First-principles data

Formula	Symmetry	Case	Functional	Remark	Result
Zn₂NI(001) surface	No. 62	11.8 Å film	PET-OMat-S (machine-learned potential)	-	E_surf 0.61 J/m^2
Y5PtS4	I4/mmm	-	r2SCAN	-	density of states N(E) averaged over approximately EF ± 0.4 eV 0.496 states/eV per atom
CdZn₂S₃	No. 8	-	LDA	-	calculated energy gap 1.32 eV
BaRhCu₂	No. 160	-	LDA	-	calculated energy gap 0.00 eV
VTe2H	R3m	-	PET-OMat-S+D3(BJ) (machine-learned potential)	-	incompressibility 59 GPa
Ca₄Mg₃	No. 148	-	PBEsol	-	elastic stiffness c33 52.68 GPa; elastic stiffness c44 9.38 GPa; νH 0.313; polycrystalline longitudinal sound velocity 4.677 km s⁻¹; S-wave velocity of the polycrystalline material 2.438 km s⁻¹; Debye characteristic temperature from elastic data 256.7 K
Ba₂Pd₄SnSb₃	No. 21	Pt on the Pd site (PtPd) (site 2 of 3), 1 in 12	HSE06	-	substitution energy E_sub 0.06 eV
Ta2V2C3	C2/m	(001) surface, 10.0 Å film	PBEsol	-	density of states N(E) averaged over approximately EF ± 0.2 eV 0.540 states/eV per atom
ScSi2TaO8	I-4	-	HSE06	-	calculated largest spacing between adjacent energy levels near the Fermi level 5.269 eV; calculated E_LUMO − E_HOMO 5.269 eV
ordered Al₀.₆₂₅Ga₀.₃₇₅P₀.₅As₀.₅	No. 1	-	PET-OMat-S (machine-learned potential)	-	S-wave velocity of the polycrystalline material 2.252 km s⁻¹; Debye characteristic temperature from elastic data 289.3 K
ordered AlP₀.₅Sb₀.₅(110) surface	No. 26	10.6 Å film	HSE06	-	mean distance to the closest neighbouring atom 2.409 Å; film thickness (nucleus to nucleus) 9.113 Å; minimum distance between any two atoms 2.256 Å
Mo₄Al₃	No. 139	neutral Mo-site vacancy (VMo) (next to 6 Al and 8 Mo), 35-atom cell, Al-rich	PET-MAD-S 1.6 (machine-learned potential)	-	formation energy 2.58 eV
ordered CaPdSn₀.₅Ge₁.₅	No. 8	-	r2SCAN	-	density of states N(E) averaged over approximately EF ± 0.4 eV 0.317 states/eV per atom; enthalpy of mixing ΔH_mix from the Cmcm end members CaPdSn₂ and CaPdGe₂ 14.41 meV per atom
Mg₂Zn₅O₇	No. 166	Al on the Zn site (AlZn) (site 2 of 3), 20% Al	SCAN0	-	calculated largest spacing between adjacent energy levels near the Fermi level 0.462 eV; calculated E_LUMO − E_HOMO 0.000 eV
Y₃PdIn₂Al₃(101̄0) surface	No. 189	12.3 Å film	r2SCAN	-	density of states N(E) averaged over approximately EF ± 0.2 eV 0.572 states/eV per atom
Ti4Fe5Ga	P4/mmm	(110) surface, 4.1 Å film	r2SCAN	doubtful	magnetization M 0.54 μ_B/atom
TaTi₃C₄	No. 221	-	HSE06	-	density of states N(E) averaged over approximately EF ± 0.4 eV 0.194 states/eV per atom
ordered Hg₀.₅Zn₀.₅Se(010) surface	No. 8	6.2 Å film	PBEsol	-	IP 5.48 eV
2H-YCuO₂	-	Ir on the Cu site (IrCu), 25% Ir	WC	doubtful: the moment doesn't fit the electron count, so bands are partly filled on this k-mesh	total spin magnetic moment of the cell 1.156 μ_B; highest spin magnetic moment among all atomic sites 0.933 μ_B
ZnCuS₂	No. 115	-	PET-OMAD-S (machine-learned potential)	doubtful: the cell and its end members may not have kept one structure	enthalpy of mixing ΔH_mix from the F4̄3m end members ZnS and CuS 61.73 meV per atom
Ga₃Al₄As₇	No. 8	neutral As-site vacancy (VAs) (site 6 of 7), 28-atom cell, from the pure elements	PBEsol	-	formation energy 3.54 eV
MnGa₂SbO₈	No. 65	-	PBEsol+DMFT	-	long-time d-shell moment in the paramagnet (maximum over sites) 2.279 μ_B; largest instantaneous d-electron local moment 2.687 μ_B
Ti₃Cu₄Si₂	No. 189	neutral Ti-site vacancy (VTi), 27-atom cell	r2SCAN	-	average outward displacement of the defect's nearest neighbors -0.021 Å; largest atomic shift in the host crystal 0.367 Å
Rb₂MgCl₂Br₂(100) surface	No. 139	7.5 Å film	PBEsol	-	E_surf 0.22 J/m^2